Simulation summary

Compound  System  Functional  Remark  E_ads (negative for stable adsorption) [eV]
GeH4 adsorbed on bare amorphous InGaZnO4  coverage 0.86 per nm², intact  HSE06-D3//r²SCAN+rVV10  not checked against measurements; one small patch, and a learned potential made the glass  -0.66